Simulation summary

formula	space group	case	theory	result	experiment
Co3O4(OH)2	Pnma	(010) surface, on: anion	r²SCAN+U	H adsorption energy at an anion site -2.30 eV	-
Hg2Mn2O7	Fd-3m	(211) face	r2SCAN	WF 6.48 eV	-
Fe3Co9Al4	Pm-3m	-	r2SCAN	magnetic moment 1.31 μ_B/atom	-
BaPb2TeSe2	P-3m1	(01-11) face	r²SCAN+rVV10	surface energy γ 0.45 J m⁻²	-
β-thorium orthosilicate	-	-	HSE06	calculated smallest direct band-gap energy Eg,dir 7.03 eV; calculated band gap including spin-orbit coupling 6.93 eV	-
CaC2-type barium peroxide	-	-	r2SCAN	self-trapping energy of the hole polaron 0.94 eV; separation between the STH level and the top of the valence band 2.14 eV	-
Mg11Zn4TiS16	I4/mmm	-	r2SCAN	atomic volume 17.3 Å3/atom	-
NaLa7Ru3Rh4Si5	Imm2	-	r2SCAN	heat of formation -0.81 eV/atom	-
manganese metasilicate	P21/c	-	r²SCAN+U	heat of formation -2.71 eV/atom	MnSiO3 (rhodonite, P-1): formation enthalpy -1319.3 kJ/mol (298.15 K)
ordered Hg0.25Zn0.75Te	P-43m	-	r²SCAN+rVV10	magnetic moment 0.00 μ_B/atom	-
Y4Sb3O	P4/nmm	-	r2SCAN	bulk modulus K 75 GPa	-
Rh6CuIn5	C2/m	-	PBEsol	calculated bandgap 0.00 eV	-
Cs2Na10Pt14Cu8Zn	C2/m	-	r2SCAN	heat of formation -0.27 eV/atom	-
SrCaGe	Pnma	(100) face	r²SCAN+rVV10	surface energy γ 0.78 J m⁻²	-
BaSn2P2	R-3m	-	r²SCAN+rVV10	bulk modulus K 48 GPa	-
Ca9Sn7Se16	Pm-3n	-	r²SCAN+rVV10	heat of formation -1.49 eV/atom	-
Li2ZnGeS4	Pc	-	HSE06	calculated smallest direct band-gap energy Eg,dir 4.04 eV; calculated band gap including spin-orbit coupling 3.93 eV; D_calc 2.88 g/cc; energy relative to competing phases -26 meV per atom	band gap 3.49 eV (β, monoclinic); Li2ZnGeS4 (α, orthorhombic): density 2.922 g/cm³ (calculated from X-ray cell)
Cu3Ge2Nb2O12	C2/m	-	r²SCAN+U	atomic volume 10.5 Å3/atom	-
ZnTaAsO6	P312	-	r2SCAN	magnetic moment 0.00 μ_B/atom	-
SbAs3O6	P4332	-	r²SCAN+rVV10	heat of formation -1.33 eV/atom	-
Ge2TeO6	P31m	(10-10) face	r²SCAN+D4	surface energy γ 1.23 J m⁻²	-
CsC7Te	R-3	(0001) face	r²SCAN+rVV10	surface energy γ 0.12 J m⁻²	-
Li2PrAlO4	I-42m	-	r2SCAN	heat of formation -2.96 eV/atom	-
InGa4Sb5	Cmc21	-	the study of doping limits (r²SCAN, against HSE06's band edges)	p-type doping limit relative to the valence band maximum -0.95 eV; E_CBM − E_pin for n-type doping -0.33 eV	-
MgNb2O4	Pnnm	H_i defect	the study of a defect (r²SCAN, against HSE06's band edges, with one trapped carrier's self-interaction removed)	defect formation energy at mid-gap under the most favorable growth conditions 2.61 eV	-
YBi2O4I	P4/mmm	-	r²SCAN+rVV10	magnetic moment 0.00 μ_B/atom	-
TaMo5N9	Cm	-	r2SCAN	atomic volume 11.1 Å3/atom	-
Bi5Sc3O12	I-43m	-	r2SCAN	bulk modulus K 79 GPa	-
CuGe2N3	Cmc21	-	r2SCAN	magnetic moment 0.00 μ_B/atom	-
B3C17	R-3	-	r2SCAN	heat of formation 0.28 eV/atom	-
potassium nickel(IV) periodate	P312	-	a fit to the RPA's screening (on r²SCAN's bands)	screening parameter 1.29 Å⁻¹	-
In9Se8	P-6m2	-	r²SCAN+rVV10	surface area fraction of the dominant form on the equilibrium crystal shape 78 %; particle elongation (Gibbs–Wulff construction) 1	-